DFT results

crystal  space group  system  functional  remark  result
copper thiochromite  C2/m  -  MACE-MPA-0 (machine-learned potential)  not the ground state  energy per atom referenced to the Fd3̄m structure 95.66 meV/atom
Co₃NiSi₈  R3̄m  under 5 GPa pressure  PW91  -  volume 13 Å3/atom
gallium telluride  -  sheet, in-plane εxx = εyy = +3%  PBE  -  computed Eg^dir 1.410 eV
TaNbRu₆  P4/mmm  -  WC  doubtful: it includes the strain energy of another functional's geometry  heat of formation -0.2 eV/atom